| formula | space group | functional | theoretical band gap [eV] |
|---|---|---|---|
| tungsten platinum nickel silicide W2Pt4NiSi5 | Pm | AM05 | 0.0 |